DFT results

Crystal; Symmetry; Theory; Result
MnV₃(PO₄)₆; P1; HSE06; calculated band gap Eg 2.08 eV
CeHf3O8; P-1; r²SCAN shifted to the HSE06 gap; "long-wavelength refractive index 2.12; electronic part of the relative permittivity (εel) 4.52; optical constant n at 589 nm 2.18; birefringence Δn at long wavelengths 0.061; 589 nm birefringence 0.067; Abbe no. 28"
BiZrS₂; C2/c; HSE06; calculated band gap Eg 0.00 eV
InSe₃; P1; r²SCAN + SOC; r2SCAN band gap with spin-orbit coupling 1.19 eV
K₃La₂AcTe₆; C2/m; r²SCAN+rVV10; "occupation n_3p per K atom 6.0; potassium 3p band centre (filled states only, valence band top at zero) -13.31 eV; occupation n_5d per La atom 1.8; occupation n_4f per La atom 0.2; lanthanum 4f band centre (filled states only, valence band top at zero) -0.64 eV; occupation n_6d per Ac atom 1.9"
Sc5Co2Cu; I4/mcm; r²SCAN; "absolute value of eQV_zz/h at the copper nucleus 10.6 MHz; highest-frequency Cu NQR line 5.32 MHz"
Ba5HfN4F2; Amm2; r²SCAN; "bulk modulus divided by modulus of rigidity 2.83; vl 3.81 km/s; transverse elastic wave velocity vt 1.86 km/s; average elastic wave velocity vm 2.09 km/s; Debye characteristic temperature 222 K; lower limit of lattice thermal conductivity 0.53 W m-1 K-1"
Y₄HfRh₅; P4/mmm; r²SCAN; ΔEf -0.88 eV atom⁻¹
ScRuIrGa; Pmmm; r²SCAN; "elastic stiffness constant C44 103 GPa; elastic stiffness constant C55 106 GPa; elastic stiffness constant C66 76.1 GPa"
Cu₂HfTeSeS; C2/m; r²SCAN; "hole effective mass along b 0.11 m0; hole effective mass mh* at 4° from [001] 0.57 m0; mh at 4° to the (100) plane normal 3.8 m0"
Ba2AgAu; P21/m; r²SCAN; "spectral reflectance R(λ) at 450 nm 35 %; spectral reflectance R(λ) at 550 nm 54 %; spectral reflectance R(λ) at 633 nm 57 %; spectral reflectance R(λ) at 650 nm 58 %"
Sc₃Ir₂Zn; P4/mmm; r²SCAN; "NN Sc–Ir separation 2.77 Å; NN Sc–Zn separation 2.88 Å"
Ca₂LaTaO₆; Pc; HSE06; calculated band gap Eg 5.76 eV
C₁₆H₁₁ClN₂OS₂; P1̄; r²SCAN+rVV10; "NN C–H separation 1.08 Å; NN C–O separation 1.23 Å; NN C–N separation 1.31 Å; dNN(C–C) 1.38 Å; NN C–S separation 1.72 Å; NN C–Cl separation 1.74 Å"
W2MoAl; Ama2; r²SCAN; "absolute value of eQV_zz/h at the aluminum nucleus 0.695 MHz; highest-frequency Al NQR line 0.186 MHz"
K₃Li₂RhF₉; P3̄m1; r²SCAN shifted to the HSE06 gap; "long-wavelength refractive index 1.57; electronic part of the relative permittivity (εel) 2.47; optical constant n at 589 nm 1.70; birefringence Δn at long wavelengths 0.013; 589 nm birefringence 0.150; direct absorption onset at α = 1 μm⁻¹ 2.22 eV"
NiSbAs; Pmn2₁; r²SCAN; volume 18.6 Å3/atom
Ba₂SrNpO₆; P2₁/c; r²SCAN; magnetic moment per atom 0.00 Bohr magnetons per atom
BaMg₆Zn₆; Immm; r²SCAN; "Ba-5d N(EF) per eV per Ba atom 0.97; Zn-3d N(EF) per eV per Zn atom 0.005"
Ba₂Pd₆CuP; R3̄m; r²SCAN; maximum ρλ over the transport axes 118 ×10⁻¹⁶ Ω m²
Pd₈Bi₂Se; C2/m; r²SCAN; ΔEf -0.20 eV atom⁻¹
La3VO6; Cmc21; r²SCAN+U; ⟨μ_spin(V)⟩ including induced moments 2 μB
CaMn₄In₈; I4/mmm; r²SCAN; Fermi-level density of states 0.42 per eV per atom
FeCu₂Al₄; I4/mmm; r²SCAN; magnetic moment per atom 0.00 Bohr magnetons per atom
K₄CdAsP; R3m; r²SCAN+rVV10; "effective mass of conduction electrons within the a–b plane 0.31 m0; me* along c 0.24 m0"
LaUPu2O8; Pmmm; r²SCAN+U; ΔEf -3.66 eV atom⁻¹
Cr₂PdPt₉; P4/mmm; r²SCAN; magnetic moment per atom 0.00 Bohr magnetons per atom
Tl2GaNp3O12; P-1; r²SCAN+U; "occupation n_2p per O atom 4.5; oxygen 2p band centre (filled states only, valence band top at zero) -2.33 eV"
Na3CeBi3Se8; R-3m; r²SCAN+rVV10; "occupation n_5d per Ce atom 2.1; occupation n_4f per Ce atom 1.0; cerium 4f band centre (filled states only, valence band top at zero) -0.57 eV; occupation n_6s per Bi atom 2.0; bismuth 6s band centre (filled states only, valence band top at zero) -9.77 eV; occupation n_6p per Bi atom 2.2"
Li₄Pu₃SbS₈; R3̄m; r²SCAN; "VB effective density of states at 300 K 1.3e+21 cm^-3; separation of the two highest valence bands in the VBM spin channel 0.00 eV; energy spacing ΔE between the α- and β-spin valence-band tops 0.65 eV"
VMnRh₄Ga₂; P4/mmm; r²SCAN; "ωp 2.23 eV; root-mean-square Fermi velocity 2.59 ×10⁵ m/s; ρλ 32.8 ×10⁻¹⁶ Ω m²; lowest free-carrier plasma energy 2.13 eV; Drude plasma energy (maximum over directions) 2.27 eV; product of bulk resistivity and mean free path (ρ0λ) along the optimal axis 30.2 ×10⁻¹⁶ Ω m²"
BaCa2PbCl8; P2/m; r²SCAN + SOC; "SOC-induced valence-band spin splitting 0.00 meV; linear-in-k valence-band spin-splitting parameter 0.00 eV Å; CB spin splitting 0.00 meV; spin-splitting coefficient α for conduction electrons 0.00 eV Å"